Computed values

r2SCAN meta-GGA predicts that ceria (P42/mnm) has a calculated bandgap energy of 2.43 eV. In the lab, CeO2 (Fm-3m) shows a band gap of 3.19 eV.
DFT (PBEsol) gives B2 NiGa (-2% equibiaxial strain in (110)) a calculated bandgap energy of 0.00 eV.
HSE06@PBE gives InGa2AlO6 (R3) (sheared by +3.38% between the [0001] and [11-20] axes) a calculated bandgap energy of 4.31 eV.
DFT (PBE) gives SnSi2O6 (C222) (at p = 4 GPa) a calculated bandgap energy of 3.35 eV.
DFT-LDA predicts that a sheet of lead selenide (uniaxial ΔL/L_0 = -0.5% along the in-plane direction orthogonal to a shortest lattice vector) has a calculated bandgap energy of 1.07 eV.
HSE06@PBE gives Sn2HfGeN4 (Cm) (uniaxial [100] strain of +1.5%) a calculated bandgap energy of 1.94 eV.
DFT-LDA predicts that ferroelectric lithium tantalate (+2.25% equibiaxial strain in (0001)) has a calculated bandgap energy of 3.60 eV. In experiments on unstrained LiTaO3 (R3c), the band gap is 4.7 eV.
DFT-LDA predicts that InAlO3 (R3c) (uniaxial [1-100] strain of +2%) has a calculated bandgap energy of 2.34 eV.
r2SCAN meta-GGA predicts that LaLuTaNbO8 (P2) (+2% equibiaxial strain in (010)) has a calculated bandgap energy of 3.96 eV.
r2SCAN meta-GGA predicts that TiCoNi2Al2 (Amm2) (at p = 4 GPa) has a calculated bandgap energy of 0.00 eV.
GW (G0W0@PBE) gives SnSiC2 (P-4m2) (+0.5% equibiaxial strain in (100)) a calculated bandgap energy of 1.63 eV.
r2SCANh gives Cd5S2Se2Te (I-4m2) (+1.5% biaxial strain in the (100) plane) a calculated bandgap energy of 1.31 eV.